Computed values

At the PBEsol level, FeCoSi4 (R-3m) (-1.2% uniaxial strain along [1-100]) shows a V/N of 13 A^3/atom.